At the DFT (r2SCAN) level, Ag14AuBi (space group Amm2) shows a volume per atom of 18.1 Å^3/atom. At the DFT (r2SCAN) level, Ba3Ge4In2Zn2 (space group P-3m1) shows an ε_2 at 0.5 eV excluding the intraband (Drude) term of 7.2, an ε_2 at 0.75 eV excluding the intraband (Drude) term of 7.5, an ε_2 at 1 eV excluding the intraband (Drude) term of 8.4, an ε_2 at 1.25 eV excluding the intraband (Drude) term of 16, an ε_2 at 1.5 eV excluding the intraband (Drude) term of 25 and an ε_2 at 2 eV excluding the intraband (Drude) term of 15. At the DFT (r2SCAN) level, Pd6Ag5Bi (space group Cmmm) shows a mean Bader basin volume V_Bader of Pd of 16.8 Å^3, a mean Bader basin volume V_Bader of Ag of 16.0 Å^3 and a mean Bader basin volume V_Bader of Bi of 18.8 Å^3. At the DFT (r2SCAN) level, Al3Sc2W (space group P6_3/mmc) shows a V_zz at the Sc nucleus of 4.73 ×10²¹ V/m², a quadrupole asymmetry parameter for scandium of 0.00, an abs(C_Q) for Sc of 25.2 MHz, a max. NQR freq. (Sc) of 5.39 MHz, a V_zz at the W nucleus of -2.94 ×10²¹ V/m² and a quadrupole asymmetry parameter for tungsten of 0.00.